## LaMoN3 (P21/m)
r2SCAN results
m*_h,∥c: 1.1 m0
b-axis hole effective mass: 1.2 m0
effective mass of holes normal to the (100) plane: 2.4 m0

## Li3CrPu2S6 (C2/m)
r2SCAN results
mean Li Bader volume: 3.9 Å³
mean Cr Bader volume: 10.3 Å³
mean Pu Bader volume: 19.9 Å³
mean S Bader volume: 29.3 Å³